Simulation summary

Task: estimate the transition-state theory on r²SCAN+rVV10 result for the reaction GeH4(g) + Cl* → GeH3* + HCl(g) (exchange with a surface group; the two bonds swap partners) at a surface Si atom on chlorine-passivated silicon (110) surface (1.25 nm² cell) (remark: not checked against measurements; includes the strain of a crowded layer).
Answer: log10 of the number of barrier crossings per second per free site from the gas at 1 Torr, 400 °C -23.1, log10 of the number of barrier crossings per second per free site from the gas at 1 Torr, 600 °C -17.2, log10 of the number of barrier crossings per second per free site from the gas at 1 Torr, 800 °C -13.4 and log10 of the number of barrier crossings per second per free site from the gas at 1 Torr, 1000 °C -10.8